Calculated properties

Formula, Symmetry, Method, Result
N2H8SeBr6, Fm-3m, r2SCAN+rVV10, electron density-of-states effective mass 0.85 m_0; effective density of states at the conduction band edge at 300 K 2e+19 cm^-3; energy separation to the next conduction band 1.35 eV; hole mass 1.4 m_0; hole density-of-states effective mass 6.2 m_0; valence band effective density of states Nv at 300 K 3.9e+20 cm^-3
MnCs2SiO4, Cmc2_1, r2SCAN+U, electron density-of-states effective mass 0.43 m_0; effective density of states at the conduction band edge at 300 K 7.2e+18 cm^-3; ΔE to next CB (same spin) 1.34 eV; hole mass 2.8 m_0; hole density-of-states effective mass 7.9 m_0; valence band effective density of states Nv at 300 K 5.6e+20 cm^-3
Ca4LiF10, C2/m, r2SCAN, electron density-of-states effective mass 4.2 m_0; effective density of states at the conduction band edge at 300 K 2.2e+20 cm^-3; hole mass 3.4 m_0; hole density-of-states effective mass 4.4 m_0; valence band effective density of states Nv at 300 K 2.3e+20 cm^-3; spacing between the uppermost valence band and the next one of like spin 0.00 eV
C14H10BrNS, P-1, r2SCAN+rVV10, electron density-of-states effective mass 4.0 m_0; effective density of states at the conduction band edge at 300 K 2e+20 cm^-3; energy separation to the next conduction band 0.07 eV; hole mass 2.8 m_0; hole density-of-states effective mass 3.2 m_0; valence band effective density of states Nv at 300 K 1.5e+20 cm^-3